First-principles data

Q: What does HSE06 give for Nb$_{3}$RuMo$_{4}$ in P4/mmm, No. 123?
A: The N(E) within ~0.2 eV of E$_{F}$ is 0.664 states/eV per atom, the shear modulus (VRH average) is 78.72 GPa, the polycrystalline Young's modulus (Hill) is 213.8 GPa, the C11 is 382.6 GPa, the C12 is 205.1 GPa and the C13 is 167.6 GPa.

Task: estimate the HSE06 result for CaYZn$_{4}$ in Immm, No. 71.
Answer: N(E) within ~0.2 eV of E$_{F}$ 0.433 states/eV per atom

Q: What does r2SCAN+SOC give for WC-type tantalum nitride ((10$\bar{1}$0) in-plane biaxial strain of +1.5%)?
A: The N(E) within ~0.2 eV of E$_{F}$ is 0.021 states/eV per atom, the strain energy per atom is 12.04 meV per atom and the average in-plane stress (σ$_{xx}$ + σ$_{yy}$)/2 (tensile > 0) is 11.71 GPa.

Task: estimate the MS-PBEl result for AuCd-type MoPt.
Answer: N(E) within ~0.2 eV of E$_{F}$ 0.650 states/eV per atom and mean magnitude of the group velocity on the Fermi surface 3.986 10⁵ m/s

Task: estimate the WC result for MgZr$_{2}$Au in P4mm, No. 99.
Answer: N(E) within ~0.2 eV of E$_{F}$ 0.639 states/eV per atom and mean magnitude of the group velocity on the Fermi surface 3.784 10⁵ m/s

Task: estimate the LDA result for InGa$_{3}$AsSb$_{3}$ in R3m, No. 160 (-4.5% (0001) biaxial strain, out-of-plane dimension fixed).
Answer: N(E) within ~0.2 eV of E$_{F}$ 0.094 states/eV per atom, strain energy per atom 52.53 meV per atom and average in-plane stress (σ$_{xx}$ + σ$_{yy}$)/2 (tensile > 0) -7.390 GPa

Task: estimate the r2SCAN+SOC result for Y$_{2}$Au$_{2}$Ga in Cmmm, No. 65.
Answer: N(E) within ~0.2 eV of E$_{F}$ 0.471 states/eV per atom

Q: What does PBEsol give for CMo$_{2}$ in P$\bar{3}$m1, No. 164 (+1.5% (10$\bar{1}$0) biaxial strain, out-of-plane dimension fixed)?
A: The N(E) within ~0.2 eV of E$_{F}$ is 0.500 states/eV per atom, the mean magnitude of the group velocity on the Fermi surface is 6.103 10⁵ m/s, the strain energy per atom is 11.45 meV per atom and the average in-plane stress (σ$_{xx}$ + σ$_{yy}$)/2 (tensile > 0) is 9.609 GPa.

Q: What does LDA give for Si$_{3}$C$_{2}$ in Cm, No. 8?
A: The N(E) within ~0.2 eV of E$_{F}$ is 0.147 states/eV per atom.

Task: estimate the r2SCAN-L result for Ta3Pt4 in I4/mmm.
Answer: N(E) within ~0.2 eV of E$_{F}$ 0.471 states/eV per atom

Task: estimate the PBEsol result for HfCuZn2 in F-43m.
Answer: N(E) within ~0.2 eV of E$_{F}$ 0.328 states/eV per atom, mean magnitude of the group velocity on the Fermi surface 7.147 10⁵ m/s, shear modulus (VRH average) 41.49 GPa, polycrystalline Young's modulus (Hill) 112.6 GPa, C11 160.4 GPa and C12 116.7 GPa

Task: estimate the r2SCAN+rVV10 result for SnMoS$_{4}$ in Cm, No. 8 ((100) in-plane biaxial strain of +4.5%) (remark: doubtful: this method may have relaxed the cell to another structure than the given one).
Answer: N(E) within ~0.2 eV of E$_{F}$ 0.245 states/eV per atom, strain energy per atom 33.06 meV per atom and average in-plane stress (σ$_{xx}$ + σ$_{yy}$)/2 (tensile > 0) 5.029 GPa

Q: What does r2SCAN give for MgZn$_{4}$Al$_{2}$ in C2/m, No. 12 (remark: doubtful)?
A: The N(E) within ~0.2 eV of E$_{F}$ is 0.295 states/eV per atom.

Q: What does LDA give for GaAl$_{3}$N$_{2}$As$_{2}$ in Cmm2, No. 35?
A: The N(E) within ~0.2 eV of E$_{F}$ is 0.168 states/eV per atom.

Q: What does PBEsol give for TiPdTe$_{4}$ in P$\bar{3}$m1, No. 164 (remark: doubtful: the average over energy may be far from the value at the Fermi level itself, and can even change the other way)?
A: The N(E) within ~0.2 eV of E$_{F}$ is 0.549 states/eV per atom.

Task: estimate the optB88-vdW result for Mg$_{2}$Si$_{3}$ in Pnnm, No. 58 (remark: doubtful).
Answer: N(E) within ~0.2 eV of E$_{F}$ 0.455 states/eV per atom